[ωB97X-D3(BJ)] the gas-phase protolysis Ir(C2H4)2Cp + HCl → Ir(C2H4)2Cl + CpH: 298 K reaction entropy at 1 bar = 41.4 J/(mol K), zero-point vibrational energy contribution to the heat of reaction = 5.9 kJ/mol
[ωB97X-D3(BJ)] the gas-phase ligand exchange MoOF4 + SiH2Cl2 → MoOClF3 + SiH2ClF: 298 K reaction entropy at 1 bar = 16.2 J/(mol K), zero-point vibrational energy contribution to the heat of reaction = 0.5 kJ/mol
[ωB97X-D3(BJ)] the gas-phase reaction MoOCl4 + B(OH)(OSiH3)2 → MoO(OB(OSiH3)2)Cl3 + HCl, second reactant: a molecular model of boron's hydroxyl; surface modeled: silica: 298 K reaction entropy at 1 bar = -28.8 J/(mol K), zero-point vibrational energy contribution to the heat of reaction = -12.5 kJ/mol
[ωB97X-D3(BJ)] gas-phase reaction HfCp2Cl2 + cyclo[NHSiH2NHSiH2] → Hf(NHSiH2NHSiH2Cl)Cp2Cl, second reactant: a molecular model of a silazane ring of two Si; surface modeled: silicon nitride (remark: a structure keeps a stray imaginary mode): 298 K reaction entropy at 1 bar = -175.0 J/(mol K), zero-point vibrational energy contribution to the heat of reaction = 6.3 kJ/mol
[ωB97X-D3(BJ)] formation of Nb(CH3)3Cl and HCl from Nb(CH3)3Cl2 and a free H atom via gas-phase abstraction: 298 K reaction entropy at 1 bar = 70.7 J/(mol K), zero-point vibrational energy contribution to the heat of reaction = 5.4 kJ/mol
[ωB97X-D3(BJ)] homogeneous gas-phase protolytic reaction between MoF6 and HCOOH producing Mo(HCOO)F5 and HF: 298 K reaction entropy at 1 bar = 2.3 J/(mol K), zero-point vibrational energy contribution to the heat of reaction = -9.2 kJ/mol
[ωB97X-D3(BJ)] gas-phase oxidative addition of HI to Co(CO)3 to form CoHI(CO)3 (remark: the path may end in a higher isomer of the product): 298 K reaction entropy at 1 bar = -135.9 J/(mol K), zero-point vibrational energy contribution to the heat of reaction = 9.0 kJ/mol
[ωB97X-D3(BJ)] gas-phase protolysis ZnCl2 + HN(CH3)2 → Zn(N(CH3)2)Cl + HCl: 298 K reaction entropy at 1 bar = -1.2 J/(mol K), zero-point vibrational energy contribution to the heat of reaction = -14.8 kJ/mol
[ωB97X-D3(BJ)] gas-phase reaction Si(CH3)3(NHSi(CH3)3) + SiH(NH2)3 → SiH(CH3)3 + Si(CH3)3(NHSi(NH2)3), second reactant: a molecular model of a hydride on nitride; surface modeled: silicon nitride: 298 K reaction entropy at 1 bar = -10.9 J/(mol K), zero-point vibrational energy contribution to the heat of reaction = 2.3 kJ/mol
[ωB97X-D3(BJ)] vapor-phase conversion of Pt(CH2CHCH2)2 and SiH2Cl2 into Pt(CH2CHCH2)Cl and SiH2ClCH2CHCH2 by exchange of ligands: 298 K reaction entropy at 1 bar = 42.0 J/(mol K), zero-point vibrational energy contribution to the heat of reaction = -1.5 kJ/mol
[ωB97X-D3(BJ)] gas-phase reaction Al(CH3CH(CH3)O)(CH3)2 + Si(OCH3)(OSiH3)3 → Al(CH3CH(CH3)O)(CH3O)(CH3) + Si(CH3)(OSiH3)3, second reactant: a molecular model of a methoxy group; surface modeled: silica: 298 K reaction entropy at 1 bar = -35.6 J/(mol K), zero-point vibrational energy contribution to the heat of reaction = 4.4 kJ/mol
[ωB97X-D3(BJ)] vapor-phase conversion of ZrCl4 and BH3 into ZrHCl3 and BH2Cl by exchange of ligands: 298 K reaction entropy at 1 bar = 28.0 J/(mol K), zero-point vibrational energy contribution to the heat of reaction = -0.6 kJ/mol
[ωB97X-D3(BJ)] vapor-phase conversion of SiCl(CH3)3 and Al(CH3)3 into Si(CH3)4 and Al(CH3)2Cl by exchange of ligands: 298 K reaction entropy at 1 bar = -11.4 J/(mol K), zero-point vibrational energy contribution to the heat of reaction = 4.0 kJ/mol
[ωB97X-D3(BJ)] gas-phase reaction Hf(CH3O)3Cp + cyclo[OSiH2OSiH2OSiH2] → Hf(OSiH2OSiH2OSiH2(cyclo[CHCHCHCHCH]))(CH3O)3, second reactant: a molecular model of a siloxane ring of three Si; surface modeled: silica (remark: the new group bends back onto the metal, which a surface may not allow): 298 K reaction entropy at 1 bar = -176.9 J/(mol K), zero-point vibrational energy contribution to the heat of reaction = 1.4 kJ/mol
[ωB97X-D3(BJ)] gas-phase reaction MoH2Cp2 + Si(NH2)3 → MoHCp2 + SiH(NH2)3, second reactant: a molecular model of a K centre, which is a threefold Si with an unpaired electron; surface modeled: silicon nitride: 298 K reaction entropy at 1 bar = 1.2 J/(mol K), zero-point vibrational energy contribution to the heat of reaction = 0.8 kJ/mol
[ωB97X-D3(BJ)] gas-phase addition reaction of CrO2Cl2 with CH3OH giving CrO(CH3O)(OH)Cl2: 298 K reaction entropy at 1 bar = -161.7 J/(mol K), zero-point vibrational energy contribution to the heat of reaction = 4.2 kJ/mol
[ωB97X-D3(BJ)] gas-phase reaction HfCp2Cl2 + Si(NH2)3 → HfCp2Cl + SiCl(NH2)3, second reactant: a molecular model of a K centre, which is a threefold Si with an unpaired electron; surface modeled: silicon nitride: 298 K reaction entropy at 1 bar = 4.7 J/(mol K), zero-point vibrational energy contribution to the heat of reaction = 1.9 kJ/mol
[ωB97X-D3(BJ)] vapor-phase conversion of MoO2Cl2 and SiH(CH3)3 into MoH(O)2Cl and SiCl(CH3)3 by exchange of ligands: 298 K reaction entropy at 1 bar = 7.5 J/(mol K), zero-point vibrational energy contribution to the heat of reaction = -2.1 kJ/mol
[ωB97X-D3(BJ)] the gas-phase reaction MoOF4 + Si(OH)3(Si(OH)3) → MoO(Si(OH)3)F3 + SiF(OH)3, second reactant: a molecular model of an oxygen vacancy, which is an Si-Si bond; surface modeled: silica: 298 K reaction entropy at 1 bar = 26.4 J/(mol K), zero-point vibrational energy contribution to the heat of reaction = -0.7 kJ/mol
[ωB97X-D3(BJ)] gas-phase ligand exchange Mo(N(CH3)2)4 + SiH2Cl2 → Mo(N(CH3)2)3Cl + SiH2ClN(CH3)2: 298 K reaction entropy at 1 bar = 25.0 J/(mol K), zero-point vibrational energy contribution to the heat of reaction = 4.0 kJ/mol
[ωB97X-D3(BJ)] gas-phase reaction C6H5NH2 + SiH(NH2)3 → H2 + Si(NH2)3(NHC6H5), second reactant: a molecular model of a hydride on nitride; surface modeled: silicon nitride: 298 K reaction entropy at 1 bar = -59.6 J/(mol K), zero-point vibrational energy contribution to the heat of reaction = -18.5 kJ/mol
[ωB97X-D3(BJ)] reaction SnCl2(g) + SiH4(g) → Sn(SiH3)Cl(g) + HCl(g): 298 K reaction entropy at 1 bar = 15.4 J/(mol K), zero-point vibrational energy contribution to the heat of reaction = -3.7 kJ/mol
[ωB97X-D3(BJ)] gas-phase oxidative addition of Si2H6 to Ni(CO)3 to form Ni(SiH3)2(CO)3 (remark: the bond is only partly broken in the product): 298 K reaction entropy at 1 bar = -158.0 J/(mol K), zero-point vibrational energy contribution to the heat of reaction = 9.8 kJ/mol
[ωB97X-D3(BJ)] gas-phase abstraction reaction of MoF6 with SiH3 to give MoF5 and SiH3F: 298 K reaction entropy at 1 bar = 35.0 J/(mol K), zero-point vibrational energy contribution to the heat of reaction = 6.9 kJ/mol
[ωB97X-D3(BJ)] gas-phase ligand exchange Pt(MeCp)(CH3)3 + Al(CH3)2Cl → Pt(MeCp)(CH3)2Cl + Al(CH3)3: 298 K reaction entropy at 1 bar = -9.0 J/(mol K), zero-point vibrational energy contribution to the heat of reaction = -4.1 kJ/mol
[ωB97X-D3(BJ) (ωB97X-V for some structures)] gas-phase reaction Ru(C6H6) + Si(NH2)4 → RuH(NHSi(NH2)3)(C6H6), second reactant: a molecular model of an amino group; surface modeled: silicon nitride (remark: the new group bends back onto the metal, which a surface may not allow): 298 K reaction entropy at 1 bar = -180.3 J/(mol K), zero-point vibrational energy contribution to the heat of reaction = 5.3 kJ/mol
[ωB97X-D3(BJ)] gas-phase oxidative addition of H2 to RuCl2(CO)2 to form RuH2Cl2(CO)2 (remark: a species has a lower, rearranged form): 298 K reaction entropy at 1 bar = -118.6 J/(mol K), zero-point vibrational energy contribution to the heat of reaction = 16.3 kJ/mol
[ωB97X-D3(BJ)] gas-phase reaction Mo(MeCp)(CO)2(NO) + Si(OH)(NH2)3 → Mo(OSi(NH2)3)(CO)2(NO) + MeCpH, second reactant: a molecular model of a silanol on nitride; surface modeled: silicon nitride; MeCpH: 1-methylcyclopentadiene (remark: the new group bends back onto the metal, which a surface may not allow): 298 K reaction entropy at 1 bar = -3.7 J/(mol K), zero-point vibrational energy contribution to the heat of reaction = 0.4 kJ/mol
[ωB97X-D3(BJ)] the gas-phase abstraction Pt(MeCp)(CH3)3 + NH2 → Pt(cyclo[C(CH2)CHCHCHCH])(CH3)3 + NH3: 298 K reaction entropy at 1 bar = -6.3 J/(mol K), zero-point vibrational energy contribution to the heat of reaction = 4.5 kJ/mol
[ωB97X-D3(BJ)] gas-phase addition reaction of MoO2Cl2 with HCl giving MoO(OH)Cl3: 298 K reaction entropy at 1 bar = -133.1 J/(mol K), zero-point vibrational energy contribution to the heat of reaction = 12.0 kJ/mol
[ωB97X-D3(BJ)] gas-phase reaction Zr(N(CH3)2)4 + SiH(NH2)3 → ZrH(N(CH3)2)3 + Si(NH2)3(N(CH3)2), second reactant: a molecular model of a hydride on nitride; surface modeled: silicon nitride: 298 K reaction entropy at 1 bar = -17.5 J/(mol K), zero-point vibrational energy contribution to the heat of reaction = 2.3 kJ/mol
[ωB97X-D3(BJ)] the gas-phase protolysis Zn(C2H5)2 + CH3OH → Zn(C2H5)(CH3O) + C2H6: 298 K reaction entropy at 1 bar = -3.3 J/(mol K), zero-point vibrational energy contribution to the heat of reaction = 1.3 kJ/mol